{"formula": "(001) face of monoclinic HfO2, reconstructed while bare and then modified by replacing O with 2 F at 5.7 per nm²", "case": "recoil ejection of HfF from the surface, 12.41 eV recoil of HfF as a whole along the outward surface normal, 3 Hf-O and 3 Hf-F bonds to the surface, Hf 1.69 Å below the highest atom, 1.06 nm² cell, 0 K, single trajectory, departing fragment = kicked atoms plus any ligands still attached, minus any atoms that broke away", "xc": "r²SCAN molecular dynamics", "remark": "may be off, as the trajectory didn't conserve energy well", "KE_⊥ of the departing fragment at 15.74 fs [eV]": 11.14, "KE_⊥ of the departing fragment at 32.63 fs [eV]": 9.03, "KE_⊥ of the departing fragment at 49.09 fs [eV]": 6.87, "KE_⊥ of the departing fragment at 69.67 fs [eV]": 4.47, "KE_⊥ of the departing fragment at 99.67 fs [eV]": 2.12, "KE_⊥ of the departing fragment at 138.33 fs [eV]": 1.37}
{"formula": "Si(110) surface capped with one H per outermost atom and then modified by adding HCl at an areal density of 1.6 nm⁻²", "case": "recoil ejection of Cl from the surface, kick along the outward normal to the Cl atom, which has 1 Cl-Si bond to the surface and is outermost, 1.25 nm² cell at 0 K, one trajectory after a recoil of 4.276 eV, the departing fragment being the kicked atoms with any ligands that hung on them, less any that have broken away", "xc": "r²SCAN molecular dynamics", "KE_⊥ of the departing fragment at 221.21 fs [eV]": 0.17}
{"formula": "aluminum (111) (clean starting surface, added bromine coverage 4.8 nm⁻²)", "case": "recoil ejection of Br from the surface, kick along the outward normal to the Br atom, which has 1 Br-Al bond to the surface and is outermost, 0.83 nm² cell at 0 K, one trajectory after a recoil of 3.912 eV, the departing fragment being the kicked atoms with any ligands that hung on them, less any that have broken away", "xc": "r²SCAN molecular dynamics", "KE_⊥ of the departing fragment at 194 fs [eV]": 0.39, "KE_⊥ of the departing fragment at 271.92 fs [eV]": 0.14}
{"formula": "rearranged form of amorphous InGaZnO4 with OH, then modified (added HF: 0.9 per nm²)", "case": "recoil ejection of GaF from the surface, kick along the outward normal to the group GaF as a whole, which has 4 Ga-O bonds to the surface and whose Ga lies 1.70 Å below the highest atom, 1.16 nm² cell at 0 K, one trajectory after a recoil of 13.96 eV, the departing fragment being the kicked atoms with any ligands that hung on them, less any that have broken away", "xc": "r²SCAN molecular dynamics", "remark": "a learned potential made the glass", "KE_⊥ of the departing fragment at 95.8 fs [eV]": 1.90, "KE_⊥ of the departing fragment at 122.51 fs [eV]": 1.68, "KE_⊥ of the departing fragment at 148.01 fs [eV]": 2.00, "KE_⊥ of the departing fragment at 170.51 fs [eV]": 2.09, "KE_⊥ of the departing fragment at 196.01 fs [eV]": 1.59}